Computed values

Compound, Symmetry, Case, Method, Remark, Result
silver (Ag), #225, "step running along the [001] direction on the (110) facet, one atomic layer in height, derived from (650) without reconstruction, steps separated by terraces of width 15.8 Å", RPBE on rescaled PBEsol geometries, "rough, as it depends on the slab's thickness; such dipoles came out smaller than the few measured ones", electric dipole moment of one repeat length of step (positive for work function change ΔΦ < 0) 0.056 D
amorphous InGaZnO4, -, "Zn atom (bonded to 5 O; 3.70 Å from the defect) at interstitial H (charge +1; as a hydroxyl; nearest metals Zn at 2.2 Å, In at 2.5 Å, In at 2.6 Å, Ga at 2.6 Å and In at 2.7 Å)", r²SCAN, such values missed their lab check; a learned potential made the glass, electric quadrupole interaction constant C_Q(⁶⁷Zn) -15.5 MHz; quadrupolar asymmetry parameter η_Q 0.46
"indium zinc oxide (amorphous, 1 In per 1 Zn)", -, "Zn atom (bonded to 4 O; 3.55 Å from the defect) at an O vacancy holding two H (charge +2; as one H on metal and a hydroxyl; the missing O was bonded to 3 In and 1 Zn; nearest metals Zn at 1.9 Å, In at 2.2 Å, In at 2.2 Å, In at 2.7 Å and Zn at 3.3 Å)", r²SCAN, such values missed their lab check; a learned potential made the glass; the structure isn't a minimum in HSE06, electric quadrupole interaction constant C_Q(⁶⁷Zn) 28.0 MHz; quadrupolar asymmetry parameter η_Q 0.27
gaseous Sn(OMe)3⁺, -, cation of: trimethoxotin, ωB97M-V//ωB97X-D3(BJ), -, multiplicity of the most stable spin state 1